DFT results

At the ωB97X-D3(BJ) level, the gas-phase abstraction MoO2Br2 + SiCl3 → MoO2Br + SiBrCl3 shows a first product's Hirshfeld charge on molybdenum of 0.83 e, a Si-Br bond length in the second product (bond formed by the reaction) of 2.18 Å, a MBO of the newly formed Si–Br bond in product 2 of 1.25 and a q(Si) (Hirshfeld, second product) of 0.32 e. At the BEEF-vdW on rescaled rev-vdW-DF2 geometries level, Al-terminated θ-CuAl₂(001) with subsurface interstitial Cl (energetically most favourable site up to 2.15 Å into the slab, at 1.4 Cl atoms per square nanometre) (remark: the same calculation in rev-vdW-DF2 missed its lab check on pure metals) shows a ΔE_abs(Cl) vs. HCl(g) − ½ H₂(g) (< 0 exothermic) of 2.34 eV and an energy relative to adsorbed Cl of 3.90 eV. According to r2SCAN+rVV10, polar orthorhombic (Pca21) ZrO2 with Co on 3.12% of the cation sites and compensating vacancies on 1.56% of the O sites (stress-free, one quasi-random Zr31CoO63 cell) has an ECN(Co) of 5.4, an average bond length of Co of 2.108 Å, an ECN(Zr) of 6.7, an average bond length of Zr of 2.143 Å, an ECN(O) of 3.4 and an average bond length of O of 2.141 Å. At the ωB97M-V//ωB97X-D3(BJ) level, dissociative electron attachment to gas-phase SnH₃ yielding H⁻ and SnH₂ (remark: not checked against measurements) shows a thermochemical onset at 0 K of 1.27 eV. According to optB88-vdW//r2SCAN+rVV10, the reaction [C2H3O2]* + Zr(NMe2)4 → NMe2* + [C2H3O2]Zr(NMe2)3* (Zr(NMe2)4 = tetrakis(dimethylamido)zirconium) at a full inhibitor layer of acetic acid (bound by AcOH → C2H3O2* + ½ H2; 7.4 per nm²) on clean tungsten (110) surface (1.48 nm² periodic slab model) (remark: not checked against measurements; from a constrained structure, not a true saddle) has an apparent barrier (transition state vs. separated reactants) of 6.79 eV and a transition-state energy relative to the adsorbed state of 7.57 eV. According to r2SCAN+rVV10, an orthorhombic (Pca2_1) Hf₀.₅Zr₀.₅O₂(001) ferroelectric capacitor with Al(110) electrodes at zero bias (8 cation planes in the ordered alloy film, lattice mismatch taken up by straining the fcc aluminum, sharp-interface monodomain model, polarization relative to the cubic fluorite parent) (remark: not checked against measurements) has a principal strain ε_min of the electrode constrained to the film lattice (negative if compressive) of -6.9 % and an electrode ε_1 (higher principal value, matched to film, tensile +) of -5.2 %. According to HSE06 hybrid DFT, an added O atom (bonded to 1 C at 1.43 Å and 1 Si at 1.73 Å with an angle of 123°; 0.6 Å into the amorphous SiO2 from the interface at the C face (000-1) of 4H-SiC) at interstitial O (charge -2; 0.6 Å into the amorphous SiO2 from the interface at the C face (000-1) of 4H-SiC) in a stack of 4H-SiC substrate with its polar faces covered by nitrided SiO₂ (remark: one small model of the interface; a lower structure may be missing) has a ground-state intrinsic atomic orbital charge q_IAO of O of -0.66 e. At the r2SCAN+rVV10 level, MgCp2 adsorbed on bare cubic TaN(100), distorted (adsorbed without dissociation, 0.65/nm²) (remark: partly dissociated, with a bond stretched by over 18%; the thin slab distorts; the surface is metastable, as it has a lower form) shows a net charge of the adsorbed species by Bader partitioning of 0.10 e and a change in surface work function due to the adsorbate of -0.14 eV. At the r2SCAN + Landauer transport level, the Σ29 (730)[001] symmetric tilt grain boundary in fcc Ir (remark: this method missed its lab check; may not be converged) shows a specific resistance of 0.681 fΩ m², a R̄ of 58.3 % and a Landauer conductance per unit area of 0.8558 ×10¹⁵ S/m². At the optB88-vdW//rev-vdW-DF2 level, the (110) surface of PtAl2 in Fm-3m (remark: not checked against measurements) shows a surface energy γ of 1.43 J/m². At the ωB97M-V/SMD//B3LYP-D4 level, HF₂⁻-mediated Y–O bond scission in the Y₂O₃ model cluster YCl₂(H₂O)-OY(OH)₂(H₂O) in water (3 extra explicit H2O, [etchant] = 1 M, incoming ligand coordinates to the metal first) (remark: this method missed its lab check; the metal has fewer neighbors than in many solids, so may react far more easily than its film; the metal may hold too few waters; ωB97M-V's barriers on metals are below measured ones; forms with a further bridge, which can be much lower, were left out) shows an electronic part (gas phase) of the Gibbs activation barrier at 25 °C of 3.8 kJ mol⁻¹, an implicit solvation contribution to the free energy barrier at 25 °C of 50.9 kJ mol⁻¹, a contribution of the zero-point energy change to the free energy of activation at 25 °C of -2.2 kJ mol⁻¹, a thermal contribution to the activation enthalpy (excluding zero-point energy) at 25 °C of -1.6 kJ mol⁻¹ and a −TΔS‡ at 25 °C of 1.4 kJ mol⁻¹. According to HSE06 ΔSCF on r2SCAN+rVV10 geometries, a surface Hf atom (bonded to 5 O, and to 2 F of the adsorbate; 1.2 Å below the adsorbate-free surface's top heavy atom) beside reacted WF6 (split into F5OW (with O from the slab, on Hf) and F (on Hf)) on bare monoclinic HfO2(001) (coverage 0.95 per nm²) (remark: its lab check passed, but had no case like this; the surface is metastable, as it has a lower form; its calibration, in a metal, may not carry over; other products may be lower; less sure for a transition metal in a compound) has an E_B(Hf 4f7/2) (adsorbate-free surface E_vac = 0, calibrated to one experimental line) of 22.61 eV.